Calculated properties

YTl2BiS4 (space group P2/m), Sn substituting for Bi, 1 in 4 / hybrid DFT (HSE06) (remark: doubtful: it includes the strain energy of another functional's geometry) / ΔE_sub: 0.5 eV
auricupride (AuCu₃), nickel substitutional on gold, 1 in 8 / DFT (r2SCAN) (remark: doubtful) / ΔE_sub: 0.3 eV
monoclinic ordered Sn₀.₅Ge₂.₅C (space group Cm, monoclinic), phosphorus substitutional on carbon (next to 4 Ge), 1 in 8 / MACE-MPA-0 (machine-learned potential) / ΔE_sub: -1.7 eV
cubic Cs₂SiH₆ (space group Fm3̄m, cubic), gallium substitutional on silicon, 1 in 8 / MACE-MPA-0 (machine-learned potential) / ΔE_sub: 1.6 eV